r2SCAN+rVV10 run on AgScS2 [R3m, rhombohedral] finished: dn_avg/dP = 14.79 10⁻³ per GPa, max. AOFM for longitudinal acoustic waves = 19.77 10⁻¹⁵ s³/kg, maximum Brillouin figure of merit n⁷p²/(ρv) = 1842 10⁻⁹ m² s/kg
r2SCAN run on Li15Cu8Sn6 [P-3, trigonal] finished: atomic volume = 15.9 Å^3/atom